{"compound": "4H-silicon carbide", "system": "Mo substitutional on C (MoC), at the 2b Wyckoff position with 4 Si nearest neighbours, average distance 1.88 Å", "method": "DD-RSH-CAM", "nearest-neighbor Mo-Si distance (charge state 0) [angstrom]": 2.19, "Δr(Mo) from the lattice site, q = 0 [angstrom]": 1.10, "nearest-neighbor Mo-Si distance (charge state -1) [angstrom]": 2.23, "Δr(Mo) from the lattice site, q = -1 [angstrom]": 1.11}
{"compound": "In-Zn-O in the amorphous phase (In:Zn at. ratio 5:1)", "system": "In atom (bonded to 6 O; 2.49 Å from the defect) at interstitial H (charge -1; as a hydroxyl; nearest metals Zn at 2.1 Å, In at 2.5 Å, In at 2.5 Å, In at 2.6 Å and In at 3.2 Å)", "method": "HSE06 on r2SCAN geometries", "remark": "such values missed their lab check, which had only other elements; a learned potential made the glass; it may ionize in a larger cell; metals trap two of the electrons, and in HSE06 such forms are almost never as stable as charge +1", "nuclear quadrupole interaction constant C_Q(¹¹⁵In) [MHz]": 126}
{"compound": "clean (111) surface of aluminum", "system": "Cl atom (in Cl2MoO2; bonded to Mo, and to Al of the surface) of reacted MoO2Cl2 (split into ClMo (on Al), 2 × O (on Al) and Cl (on Al)), 0.91 nm⁻² coverage", "method": "r2SCAN+rVV10", "remark": "other products may be lower", "bond length d(Cl-Mo) [angstrom]": 2.94, "adsorbate–surface Cl–Al bond length [angstrom]": 2.18, "height h above the top non-H atom of the adsorbate-free slab [angstrom]": 3.4}
{"compound": "B-niobium pentoxide", "system": "Cu in an interstitial position (Cu_{i})", "method": "r2SCAN with HSE06 band edges", "remark": "a lower state may be missing", "lowest stable charge state [e]": 0.00}
{"compound": "atomic fluorine on clean a-HfO2", "system": "adsorbate density 0.84 nm^-2", "method": "r2SCAN+rVV10", "remark": "one small patch, and a learned potential made the glass", "shortest bond length between an F atom of the adsorbate and an Hf atom of the surface [angstrom]": 1.91}
{"compound": "gaseous IrF6⁻", "system": "triplet, anion of: iridium hexafluoride", "method": "ωB97X-D3(BJ)", "Hirshfeld atomic charge of Ir [e]": 0.62, "least positive fluorine partial atomic charge (Hirshfeld) [e]": -0.29, "most positive Hirshfeld charge on a single F atom [e]": -0.23, "Ir Hirshfeld spin population": 1.40, "minimum F atomic spin population (Hirshfeld)": 0.07, "most positive spin population of an individual fluorine atom from Hirshfeld analysis": 0.15}
{"compound": "solid Al2(NEt2)2(tBu)Cl3", "system": "molecular crystal, SG P21/c, 4 f.u./primitive cell, hypothetical packing modeled on the Ga analog", "method": "rev-vdW-DF2", "mass per unit volume [g cm⁻³]": 1.296, "unit cell dimension along the unique axis [angstrom]": 11.998}
{"compound": "O solute at the fcc Rh Σ5 (001) twist grain boundary", "system": "area per solute atom of 0.72 nm²", "method": "PBEsol", "remark": "the same calculation in r2SCAN missed its lab check", "solute trapping energy at the most stable trap site relative to an interstitial site in bulk Rh, negative if trapped [eV]": -1.14}
{"compound": "4H-SiC (P63mc) at a substitutional Sn doping level of 3.8×10²⁰/cm³ (0.781% of C lattice sites)", "system": "neutral dopants periodically arranged on hexagonal sites (4 Si neighbors, symmetry 3m), undoped lattice constants from r2SCAN, SOC omitted", "method": "r2SCAN", "remark": "not checked against measurements; another form is close in energy, and other methods may prefer it", "computed average in-gap impurity band energy relative to the VBM [eV]": 0.71, "computed bottom of the impurity band in the band gap, measured from the valence band maximum [eV]": 0.51, "computed in-gap impurity band top (VBM = 0) [eV]": 1.03, "filling fraction of the dopant-induced band in the gap [%]": 100, "Sn site-projected character of the impurity band (IB) within the bandgap [%]": 32, "contribution from the neighbours of Sn to the impurity band in the band gap [%]": 20}
{"compound": "an isolated pair of neutral Kr and Sb atoms", "system": "lowest electronic state found, relative to the separate atoms", "method": "scalar-relativistic MP2", "remark": "not checked against measurements", "interaction energy ΔE_int at 0.4 Å [eV]": 5186.0, "interaction energy ΔE_int at 0.45 Å [eV]": 3663.1, "interaction energy ΔE_int at 0.5 Å [eV]": 2674.0, "interaction energy ΔE_int at 0.6 Å [eV]": 1538.9, "interaction energy ΔE_int at 0.7 Å [eV]": 933.8, "interaction energy ΔE_int at 0.8 Å [eV]": 569.8}
{"compound": "third transition state in the aqueous cleavage of the Ti-O bond of TiF3-OTi(OH)3 (a cluster model of TiO2) by F⁻", "system": "3 further explicit waters, etchant at 1 mol/L, a path on which the metal first binds the new group; at this point: Ti-O breaks", "method": "ωB97M-V/SMD//B3LYP-D4", "Ti-O Wiberg bond order (bond to the leaving group)": 0.04, "charge of the central Ti in Knizia's intrinsic atomic orbital scheme [e]": 1.64, "IAO partial charge of the leaving oxygen atom [e]": -0.78}
{"compound": "bare Cu(111) against SiOCH (modelled by methylated amorphous SiO2 with 2.8 Si-CH3 and 1.4 OH per nm²)", "system": "initial uptake of RuO4 after the inhibitor benzenethiol (100 Pa; a full layer wherever it stays), partial pressure of the precursor: 10 Pa", "method": "transition-state theory on optB88-vdW//r2SCAN+rVV10 (no better than guessing on published processes)", "remark": "r2SCAN+rVV10 missed its lab check on sticking probabilities; first steps on ideal surfaces, not a film's selectivity; one patch of a glass that a learned potential made; the slab may have a lower form; this approach missed its lab check on selectivity; uptake on SiOCH may be too low", "log10 of the Cu(111)/SiOCH uptake rate ratio at 150 °C": 7.5, "log10 of the Cu(111)/SiOCH uptake rate ratio at 250 °C": 6.1}
{"compound": "gaseous MoCl5(SMe2)", "system": "name: pentachloro(dimethyl sulfide)molybdenum", "method": "B2GP-PLYP-D3(BJ)//ωB97X-D3(BJ)", "remark": "not checked against measurements; a ground state's spin is unsure", "adiabatic IE [eV]": 8.15}
{"compound": "a-InGaZnO4 (cooling rate 3 K/ps)", "system": "Zn atom (bonded to 4 O; 2.58 Å from the defect) at interstitial H (charge +1; as a hydroxyl; nearest metals Zn at 2.6 Å, Ga at 2.6 Å, Zn at 2.7 Å, In at 2.8 Å and In at 3.2 Å)", "method": "r2SCAN", "remark": "such values missed their lab check; a learned potential made the glass; includes a lasting rearrangement of the glass; the sign means little, as η is near 1", "⁶⁷Zn NQCC (C_Q) [MHz]": -24.1, "EFG asymmetry parameter η": 0.98}
{"compound": "MoO2Br2* + BH2* → MoO2Br* + BH2Br* on Mo(111)", "method": "r2SCAN+rVV10//rev-vdW-DF2", "remark": "the same calculation in rev-vdW-DF2 missed its lab check; only an estimate, as no saddle converged; a reactant or product has no intact minimum", "activation barrier with respect to the separately adsorbed reactants [eV]": 1.75}
{"compound": "regular Si-Si bond with added H near the interface of nitrided SiO2 on Si(001)", "system": "z = 1.2 Å into Si, with z = 0 at interface 1", "method": "HSE06", "remark": "one site in one model; not checked against measurements", "energy of passivation with H2 molecules as the source or sink of atoms (EF midway between the Si VBM and CBM, negative if exothermic) [eV]": 0.54}
{"compound": "the gas-phase ion-pair formation e⁻ + Mo(CO)4(NH3) → Mo(CO)3(NH3)⁻ + CO⁺ + e⁻", "method": "PBE0-D3(BJ)//ωB97X-D3(BJ)", "remark": "not checked against measurements", "thermodynamic energy threshold E_thr at 0 K [eV]": 14.81}
{"compound": "aqueous cleavage of the Si-O bond of Si(OSi(OH)3)2(OH)-OSi(OH)3 (a cluster model of SiO2) by OH⁻", "system": "3 additional explicit H₂O, etchant at 1 mol L⁻¹, associative reaction path", "method": "PBE0-D3(BJ)/SMD//B3LYP-D4", "remark": "this method missed its lab check", "ΔG‡ at 25 °C (maximum rise in G from the reactants or any prior minimum) [kJ mol⁻¹]": 73.8, "per-bond log10 TST rate (rate in s⁻¹) for 1 M etchant at T = 25 °C": -0.1}
{"compound": "a-SiO2 with Si-CH3 species at an areal density of 4.1 nm⁻²", "system": "etch step (*O)3Si(CH3) + HF(g) + NH3(g) → (*O)3SiF + CH4(g) + NH3(g) (HF replacing CH3, with NH3 as the proton's relay), surface Si with pre-reaction bonds to O of 1.62, 1.64 and 1.67 Å and to C of 1.85 Å, of which the 1.85 Å one breaks, lateral cell area 1.45 nm²", "method": "transition-state theory on HSE06-D3(BJ)//r2SCAN+rVV10 with a CCSD(T) cluster correction", "remark": "r2SCAN+rVV10 missed its lab check on barriers; a lower path may exist; may include the release of crowding strain; one patch of a glass that a learned potential made; one site of one small amorphous model", "log10 of the forward rate constant (s⁻¹) at 25 °C, starting from the adsorbed reactant": -28.2, "log10 of the forward rate constant (s⁻¹) at 250 °C, starting from the adsorbed reactant": -11.3, "log10 of the forward rate constant (s⁻¹) at 600 °C, starting from the adsorbed reactant": -2.3}
{"compound": "pristine NiAl(110)", "system": "C atom (bonded to 3 H and C) of intact adsorbed EtCOOH, 1.08 nm⁻² coverage", "method": "PBEsol ΔSCF on r2SCAN+rVV10 geometries", "remark": "not checked against measurements; the hole is probably overscreened in this small cell; a charge-transfer final state, so the main line may lie higher", "C 1s core-level shift vs. C bonded to 3 H and C in gaseous propanoic acid (adsorbate-free surface work function added) [eV]": -0.09}
{"compound": "amorphous In-Ga-Zn oxide (In:Ga:Zn = 1:1:4)", "system": "O atom (neighbours Ga at 1.86 Å (which has 4 O), Ga at 1.91 Å (4 O), Zn at 2.06 Å (4 O)), defect-free, quenched sample 3, 1 eV broadening, energy scale calibrated to ZnO's measured peak", "method": "r2SCAN with half a core hole", "remark": "such values missed their lab check; a learned potential made the glass", "O K-edge onset energy (σ = 0.25 Mb) [eV]": 532.76, "O K-edge absorption centroid position in the 528–548 eV window [eV]": 538.71, "O K-edge absorption peak energy (single peak) [eV]": 537.7}
{"compound": "amorphous indium gallium zinc oxide with an atomic ratio of In:Ga:Zn = 4:2:3", "system": "O atom (bonded to 2 In and 1 Zn; 3.55 Å from the defect) at interstitial H (charge +1; as a hydroxyl; nearest metals Zn at 2.4 Å, Zn at 2.5 Å, Ga at 2.6 Å, In at 2.7 Å and In at 2.8 Å)", "method": "r2SCAN", "remark": "not checked against measurements; a learned potential made the glass; without the cell's charged background, about 0.2 eV higher per unit of positive charge; with the core hole its sign may differ", "initial-state contribution to the O 1s binding energy shift from the average over O atoms in the defect-free film [eV]": -0.59, "initial-state O 1s core-level binding energy shift relative to the same atom in the defect-free structure [eV]": 0.03}
{"compound": "AlTi2C", "space_group": "P63/mmc, #194", "system": "Co substitutional on Al (CoAl)", "method": "r2SCAN", "remark": "not checked against measurements", "solution energy of Co relative to bulk Co and bulk Al [eV]": 1.88}
{"compound": "gaseous NHF2", "system": "name: difluoroamine", "method": "PBE0-D3(BJ)//ωB97X-D3(BJ)", "remark": "not checked against measurements", "adiabatic IE [eV]": 10.93, "adiabatic electron affinity for forming the anion as weakly bound fragments [eV]": 1.85, "negative-ion vertical detachment energy (ion made up of loosely held fragments) [eV]": 3.96}
{"compound": "ZB gallium arsenide", "system": "B–vacancy defect pair (BGa–VAs), minimum-energy configuration at every charge state", "method": "r2SCAN", "relaxation volume (charge state +1, electron reservoir at the VBM) [Å^3]": -23.3, "defect relaxation volume in charge state +1 at EF = E_CBM [Å^3]": -5.6, "lowest (most negative or least positive) strain derivative of the formation energy among defect orientations, (001) biaxial tension, charge state +1, Fermi level at the valence band maximum [meV/%]": 95, "max. slope of formation energy vs. (001) biaxial tensile strain across orientational variants of the defect, q = +1, EF = VBM [meV/%]": 173, "minimum ∂E_form/∂ε over orientations, uniaxial tension along [110] with lateral relaxation, charge state +1, Fermi level at Ev [meV/%]": 6, "max. dE_f/dε over orientations (uniaxial stress ∥ [110], tensile ε > 0, q = +1, EF = E_VBM) [meV/%]": 164}
{"compound": "(0001) face of bare cobalt", "system": "ordered monolayer of the phosphonic acid C11H25O4P (R-PO(OH)2 → RPO3H* + ½ H2, R = 11-hydroxyundecyl), packing density 3.17 molecules/nm², 1 per supercell", "method": "r2SCAN+rVV10 on rev-vdW-DF2 geometries", "remark": "not checked against measurements; uncertain by about 0.2 μB", "change in slab spin moment due to the molecular overlayer (ferromagnetic state) [μB per molecule]": 0.4}
{"compound": "reaction Rh(C2H4)2Cp(g) + SiHCl3(g) + 3/2 H2(g) → RhSi(s) + CpH(g) + 2 C2H4(g) + 3 HCl(g)", "method": "RPBE//rev-vdW-DF2", "remark": "this method missed its lab check, putting depositions too far uphill", "electronic energy change of the reaction, ΔE [eV]": 0.55, "reaction free energy at 200 °C with each gas at 1 bar [eV]": -1.33, "reaction free energy at 300 °C with each gas at 1 bar [eV]": -1.72, "reaction free energy at 400 °C with each gas at 1 bar [eV]": -2.09}
{"compound": "gaseous CuCl(CNMe)", "system": "name: chloro(methyl isocyanide)copper", "method": "ωB97M-V//ωB97X-D3(BJ)", "remark": "not checked against measurements; the double hybrid and the other functionals disagree", "vertical IE [eV]": 9.08}
{"compound": "wurtzite GaN", "space_group": "P63mc", "system": "As on N's site next to a vacancy of N, charge +3, atom: Ga with 2 N at 1.86 Å and 1 As at 2.24 Å, 2.2 Å from the defect", "method": "r2SCAN", "ground-state q_Bader(Ga) [e]": 1.23, "Bader charge difference Δq of Ga (defective minus pristine crystal) [e]": -0.38}
{"compound": "freestanding (100)-oriented rutile TiO2 (P42/mnm) film 6 cation layers thick", "system": "2×2 supercell, 1 NH3 adsorbed on each surface per 54 Å² cell", "method": "LDA on r2SCAN+rVV10 geometries", "remark": "not checked against measurements; these methods wrongly put other TiO2 phases below rutile", "total energy referenced to the bulk P42/mnm rutile phase and isolated NH3 molecules (T = 0 K) [meV per cation]": 163.9}
{"compound": "splitting of a free SiF2(NiPr2) molecule into neutral SiF(NiPr2) and F fragments", "method": "B2GP-PLYP-D3(BJ)//ωB97X-D3(BJ)", "remark": "not checked against measurements", "bond cleavage energy at 0 K [eV]": 4.50}
{"compound": "H2SO4-assisted hydrolysis of the B-O bond in B(OH)2-OSi(OH)3 (a borosilicate glass cluster model) in aqueous solution", "system": "3 extra explicit H2O, [preassociated etchant] = 1 M, associative alternative to the lowest-energy path found", "method": "ωB97M-V/C-PCM//B3LYP-D4", "remark": "this method missed its lab check", "ΔG‡ at 25 °C (maximum rise in G from the reactants or any prior minimum) [kJ mol⁻¹]": 72.2}